DFT results

Task: estimate the PBEsol result for Y8CoAg2 [C2/m].
Answer: formation energy per atom -0.13 eV/atom

Q: What does MACE-MPA-0 (machine-learned potential) give for Sr2CuSO2 [Immm]?
A: The formation energy per atom is -1.76 eV/atom.